Computed values

PBE0-D3(BJ)/SMD//B3LYP-D4 with 12 explicit outer waters run on the aqueous equilibrium [Si(H2SiO4)(OH)3]⁻ ⇌ [SiO(H2SiO4)(OH)2]²⁻ + H⁺, ligand, in any protonation state: silicate (remark: the same calculation in ωB97M-V/SMD missed its lab check; the method's mean absolute error on like measurements is 2.2 log units) finished: pKa at 25 °C = 11.6
ωB97M-V/SMD//B3LYP-D4 with 12 explicit outer waters run on ionization of [Pd(C3H4N2)(H2O)3]²⁺ in water to H⁺ and the conjugate base [Pd(C3H4N2)(OH)(H2O)2]⁺, ligand, in any protonation state: imidazole (remark: this method missed its lab check; the method's mean absolute error on like measurements is 1.6 log units; a structure keeps a stray imaginary mode) finished: pKa at 25 °C = 4.6, standard Gibbs energy of reaction at 25 °C = 26.4 kJ/mol
ωB97M-V/SMD//B3LYP-D4 with 12 explicit outer waters run on [Ni(H3SiO4)(H2O)5]⁺(aq) = [Ni(H3SiO4)(OH)(H2O)4](aq) + H⁺(aq), ligand, in any protonation state: silicate (remark: this method missed its lab check; the method's mean absolute error on like measurements is 1.6 log units) finished: pKa at 25 °C = 9.0, standard Gibbs energy of reaction at 25 °C = 51.2 kJ/mol
ωB97M-V/SMD//B3LYP-D4 with no outer waters and a literature proton hydration energy run on [Ir(OH)2(H2O)4]⁺(aq) = [Ir(OH)3(H2O)3](aq) + H⁺(aq) (remark: this method missed its lab check; the method's mean absolute error on like measurements is 4.1 log units) finished: pKa at 25 °C = 4.5, standard Gibbs energy of reaction at 25 °C = 25.5 kJ/mol